DFT results

Formula & Space group & Method & Remark & Enthalpy of mixing ΔH_mix from the P-3m1 end members Hf2NbC3 and Hf2MoC3 [meV/atom] \\
\hline
MoNbHf4C6 & C2/m & DFT (PBEsol) & doubtful: the cell and its end members may not have kept one structure & 1.562 \\